Calculated properties

- Al₄As₅Ga in Imm2: N12 direction-averaged hole mass m_h (harmonic mean) 0.218 m_0
- Au₃Cs₃F₃KRb₂ in Cm: MS-B86bl (remark: doubtful) direction-averaged hole mass m_h (harmonic mean) 1.213 m_0
- Cd₂SSe₃Zn₂ in P3m1: TASK direction-averaged hole mass m_h (harmonic mean) 0.467 m_0
- AuBa₂LuO₆ in Fm-3m: r2SCAN (remark: doubtful) direction-averaged hole mass m_h (harmonic mean) 2.606 m_0
- Ba₃Lu₂S₆ in I4/mmm: PBEsol direction-averaged hole mass m_h (harmonic mean) 0.661 m_0, G_Hill 21.21 GPa, VRH Young's modulus 55.88 GPa, c11 87.53 GPa, c12 45.94 GPa
- ScAl3O6 in P-6m2: r2SCAN direction-averaged hole mass m_h (harmonic mean) 0.915 m_0
- Pb₂Se₃TeZn₂ in R3m: r2SCAN direction-averaged hole mass m_h (harmonic mean) 0.581 m_0
- KLa₂O₂S₄Ta in P-1: vdW-DF2 (remark: doubtful) direction-averaged hole mass m_h (harmonic mean) 2.562 m_0
- CaMgVI6 in P312: rVV10 (remark: doubtful) direction-averaged hole mass m_h (harmonic mean) 2.574 m_0
- As₂Ga₄InP₃ in R3m: PBEsol direction-averaged hole mass m_h (harmonic mean) 0.143 m_0, G_Hill 43.26 GPa, VRH Young's modulus 108.6 GPa, c11 138.0 GPa, c12 44.27 GPa
- Ba₃Bi₂Se₆ in R-3m: r²SCAN+rVV10 direction-averaged hole mass m_h (harmonic mean) 0.617 m_0
- KInS2 in I-4m2: AK13 direction-averaged hole mass m_h (harmonic mean) 1.799 m_0
- BaCa₃S₄ in Cmmm: r2SCAN direction-averaged hole mass m_h (harmonic mean) 0.588 m_0, maximum phonon frequency at Γ (simulation cell) 278.1 1/cm
- NaIrTe2 in P63/mmc: HSE06 (remark: doubtful) direction-averaged hole mass m_h (harmonic mean) 0.511 m_0
- AlGaHf₄Ni₄Sb₂ in I-4: r2SCAN (remark: doubtful) direction-averaged hole mass m_h (harmonic mean) 0.628 m_0
- Sr₃Al₂O₆ (tristrontium aluminate) in I4/mmm: TM direction-averaged hole mass m_h (harmonic mean) 1.086 m_0
- LaTe₄Tl₂Y in P2/m: r²SCAN+SOC direction-averaged hole mass m_h (harmonic mean) 0.237 m_0
- Cd₂O₃Sr in Immm: LMBJ direction-averaged hole mass m_h (harmonic mean) 1.329 m_0
- S₅SeY₄ in P-1: r2SCAN (remark: doubtful) direction-averaged hole mass m_h (harmonic mean) 0.883 m_0
- Bi₂S₂Se in Immm: r2SCAN direction-averaged hole mass m_h (harmonic mean) 0.257 m_0
- MgO₂Sr in P4/mmm: PBEsol direction-averaged hole mass m_h (harmonic mean) 1.027 m_0, G_Hill 73.64 GPa, VRH Young's modulus 181.2 GPa, c11 202.9 GPa, c12 71.56 GPa
- In₂LaO₆Sc in R-3: r2SCAN (remark: doubtful) direction-averaged hole mass m_h (harmonic mean) 2.282 m_0
- C₅Si₄Ti in Imm2: PBEsol (remark: doubtful) direction-averaged hole mass m_h (harmonic mean) 0.944 m_0
- AsRuTa in F-43m: LAK direction-averaged hole mass m_h (harmonic mean) 0.637 m_0